Simulation summary

| Formula | System | Theory | Remark | Ionisation energy from the bulk band edge (face with the higher vacuum level) [eV] | Ionization energy (IE) from the bulk VBM to the lower of the two faces' vacuum levels [eV] |
|---|---|---|---|---|---|
| free-standing (111) slab of nonpolar orthorhombic (Pbcn) Hf0.5Zr0.5O2 with 5 cation layers | 2 O replaced (2 F for each) per 48 Å² surface cell per side, layer-by-layer Hf/Zr ordering, indices of the 4.9 × 5.7 × 5.2 Å bulk cell | r²SCAN+rVV10 | the same calculation in HSE06 missed its lab check; the k-mesh can miss a band edge | 9.16 | 9.09 |